First-principles data

According to PBE0-D3(BJ) on r²SCAN+rVV10 geometries, the reaction Si-O + HCl → Si-Cl + H-O of one molecule with one Si-O bond in vitreous SiO2 (single reaction site picked for a low TS: breaking bond 1.62 Å, first shell of attacked Si 4 O, first shell of leaving O 2 Si, angle at leaving atom 128°) (remark: barely checked against measurements; a learned potential made the glass; probably about 0.2 eV too low, to judge by coupled cluster on molecules; the highest of 2 saddles; a higher saddle may lie on the way) has an energy of the activated complex relative to the free gas and the bare glass of 0.70 eV and an activation energy relative to the molecule's lowest-energy state next to the bond of 1.01 eV.